tetragonal Ti5Cu3 (space group P4/mmm), neutral Cu vacancy (site 1 of 2), 32-atom cell, Cu-rich by PET-OMat-S (machine-learned potential) → defect formation energy 1.4 eV
TaPd6Te (space group P4/mmm), neutral Pd vacancy (next to 8 Pd and 4 Te), 32-atom cell, from the pure elements by r2SCAN meta-GGA → defect formation energy 0.5 eV
SrNiH6 (space group R-3m), neutral Sr vacancy, 32-atom cell, from the pure elements by GGA-PBEsol → defect formation energy 7.8 eV
Fr2NaTlCl6 (space group Fm-3m), neutral Tl-on-Na antisite, 40-atom cell, from the pure elements by GGA-PBEsol → defect formation energy 1.8 eV
Pd3AuP8 (space group R-3), neutral B interstitial, 24-atom cell, from the pure elements by PET-OMAD-S (machine-learned potential) → defect formation energy 2.4 eV
CaLa2Zn (space group P4/mmm), neutral Ca vacancy, 32-atom cell, from the pure elements by r2SCAN+D3(BJ) → defect formation energy 1.4 eV
MoMnGaC (space group P63mc), neutral Mo vacancy, 32-atom cell, from the pure elements by DFT-LDA (remark: doubtful: it includes the strain energy of another functional's geometry) → defect formation energy 2.4 eV
tetragonal TaPd6Bi (space group P4/mmm), neutral Pd-on-Bi antisite defect, 32-atom cell, from the pure elements by vdW-DF3-opt1 (remark: doubtful: it includes the strain energy of another functional's geometry) → defect formation energy -0.2 eV
orthorhombic BaCa2Au2 (space group Cmc21), neutral Au vacancy (7-fold site), 30-atom cell, from the pure elements by vdW-DF3-opt2 (remark: doubtful: it includes the strain energy of another functional's geometry) → defect formation energy 1.7 eV
triclinic Cd3HgS4 (space group P1), neutral Cd vacancy (site 6 of 6), 32-atom cell, from the pure elements by r2SCAN meta-GGA → defect formation energy 4.5 eV
rhombohedral SrPdZnGa (space group R3m), neutral Pd vacancy, 32-atom cell, from the pure elements by vdW-DF2 (remark: doubtful: it includes the strain energy of another functional's geometry) → defect formation energy 1.1 eV
tetragonal BaZn3Ga (space group I4mm), neutral Zn vacancy (4-fold site), 25-atom cell, from the pure elements by HSE06 hybrid DFT (remark: doubtful: it includes the strain energy of another functional's geometry) → defect formation energy 0.6 eV
tetragonal RuAl5 (space group I4/mcm), neutral Al vacancy (2-fold site), 24-atom cell, Ru-rich by r2SCAN meta-GGA → defect formation energy 1.9 eV
cubic ZrBi (space group P213), neutral Zr self-interstitial, 32-atom cell, Zr-rich by r2SCAN meta-GGA → defect formation energy 4.3 eV
La2Ni3ZnSi4 (space group P-4m2), neutral Si interstitial, 30-atom cell, from the pure elements by GGA-PBEsol → defect formation energy 1.5 eV
orthorhombic PbCdSn2Se4 (space group Pmmm), neutral Pb-on-Se antisite defect (next to 2 Cd and 4 Sn), 32-atom cell, from the pure elements by r2SCAN meta-GGA (remark: doubtful) → defect formation energy 2.1 eV